Computed values

formula  symmetry  system  theory  lowest ω_opt(Γ) (< 0 if imaginary) [1/cm]
Ba2AgSb  Fm-3m  -  SevenNet-l3i5 (machine-learned potential)  55.28
hexagonal WSi2  P6222  -4.5% equibiaxial strain in (0001)  PBEsol  152.7